First-principles data

Calculations on MnFe<sub>2</sub> (space group No. 65) with MS2 (remark: doubtful: it includes the strain energy of another functional's geometry) yield a formation energy of 0.1 eV atom⁻¹.